Calculated properties

compound  case  functional  remark  Co 2p3/2 core-level binding energy relative to E_F (calibrated against one experimental peak) [eV]
clean Si-Co-Si trilayer-terminated CoSi₂(111)  surface Co atom (bonded to 7 Si; 0.7 Å below the surface's top heavy atom; one of 9 alike)  PBEsol ΔSCF on r²SCAN+rVV10 geometries  its lab check passed, but had no case like this; its calibration, in a metal, may not carry over  778.30
bare Co(0001)  surface Co atom (bonded to 9 Co, and to N of the adsorbate; 0.2 Å above the adsorbate-free surface's top heavy atom) beside reacted N2O (split into N2 (on Co) and O (on Co)), coverage 1.19 per nm²  PBEsol ΔSCF on r²SCAN+rVV10 geometries  its calibration, in a metal, may not carry over; other products may be lower; about the mean of a spin-split line  778.30